| Compound | Symmetry | Theory | Remark | Average DOS within approximately ±0.2 eV of the Fermi level [states/eV per atom] |
|---|---|---|---|---|
| CsKSbF₆ | P3m1 | MS-PBEl | doubtful: it relaxed to a cell whose proportions differ from the given one's by over 8% | 0.516 |